wurtzite AlN (space group P63mc), Zn on Al's site next to a vacancy of N, charge +1, spin 1/2, about Cs symmetry, nucleus: Al with 4 N at 1.87 to 1.92 Å, 2.99 Å from the atom with the most spin, mean of 2 alike by r2SCAN on HSE06 geometries (remark: rough, as it's sensitive to the k-mesh; the isotropic part lacks core polarization) → isotropic hyperfine parameter a for ²⁷Al 11.3 MHz, axial part b of the aluminum-27 hyperfine interaction (A∥ = A<sub>iso</sub> + 2b) 0.73 MHz
corundum (alumina), copper–nitrogen defect pair (Cu<sub>i</sub>–N<sub>O</sub>), charge +1, spin 1/2, about C1 symmetry, nucleus: Al with 5 O at 1.87 to 1.98 Å and 1 N at 1.99 Å, 3.6 Å from the atom with the most spin by PBEsol on HSE06 geometries (remark: the isotropic part lacks core polarization) → isotropic hyperfine parameter a for ²⁷Al 20.8 MHz, axial part b of the aluminum-27 hyperfine interaction (A∥ = A<sub>iso</sub> + 2b) 2.42 MHz